{"compound": "Nb10CoRh", "space_group": "C2/m", "system": "+3% biaxial strain in the (100) plane", "method": "PBEsol", "lowest optical-branch frequency at the BZ center (negative for an imaginary mode) [1/cm]": -71.26}